Fm-3m Fe3Si(110) on I4/mmm Tb2O2Te(103) by r²SCAN+rVV10 with HSE06 band edges (remark: this method failed a lab check: a barrier's change between two metals on one substrate; 4f levels left out) → Schottky barrier height for electrons 0.30 eV, Schottky barrier height for holes 1.46 eV